crystal  case  theory  remark  electric quadrupole coupling constant C_Q of the O-17 nucleus [MHz]
amorphous InGaZnO4 quenched at 3 K/ps  O atom (bonded to 3 In and 1 Ga; 3.29 Å from the defect) at an O vacancy holding two H (charge 0; as two H on metals; the missing O was bonded to 2 In and 1 Ga; nearest metals Ga at 1.9 Å, In at 2.0 Å, In at 2.5 Å, Zn at 3.1 Å and Ga at 3.4 Å)  LAK on r2SCAN geometries  such values missed their lab check; a learned potential made the glass  4.04